First-principles data

DFT (r2SCAN) run on ordered Ta0.75Nb0.25C [I4/mmm], V(Nb) (q = 0) defect, relative to the pure elements, supercell of 32 atoms (remark: doubtful) finished: formation energy = 4.02 eV
PET-OMat-S (machine-learned potential) run on Li3N (lithium nitride) [P6/mmm], Cd(Li) defect (6-fold site), 1 of 24 replaced finished: substitution energy = 1.92 eV
DFT (PBE) run on InGaAlAs3 [Imm2] finished: computed band gap = 0.28 eV
B3LYP run on BaSrZr2O6 [Pmm2] finished: computed band gap = 5.22 eV
PET-MAD-S 1.6 (machine-learned potential) run on Li3Ag3Sn2 [Pmm2], Bi substituting for Sn (site 1 of 2), 1 in 8 finished: substitution energy = -0.03 eV
HSE06@PBE run on rock-salt zinc(II) oxide [Fm-3m], (001)-oriented surface, d_slab = 8.5 Å finished: computed band gap = 2.53 eV; vs measured: bulk ZnO (P63mc): band gap 3.2 eV (300 K)
DFT (PBEsol) run on CoCu2Al [P4mm], Mn(Cu) defect (next to 2 Al, 4 Co and 8 Cu), 1 of 16 replaced finished: lattice constant a = 2.894 Å, lattice constant c = 5.517 Å, mean distance from the doped site to its 14 nearest neighbours = 2.631 Å, change in volume per atom = 0.485 %
DFT (PBEsol) run on Sc2InGaAl2N6 [C2] finished: computed band gap = 1.69 eV